{"compound": "WRu2Al", "space_group": "Fm-3m", "system": "(110) surface, 4.3 Å film", "method": "r2SCAN", "mean nearest-neighbour distance [Å]": 2.497, "distance between the top and bottom atomic planes of the slab [Å]": 2.478, "min. internuclear distance [Å]": 2.441}
{"compound": "InCuHfS3", "space_group": "P2_1/m", "method": "r2SCAN", "formation energy [eV atom⁻¹]": -1.1}